First-principles data

We ran r2SCANh on Mg2ZnN2 in P63/mmc and found that its volume is 12.1 Å³ per atom.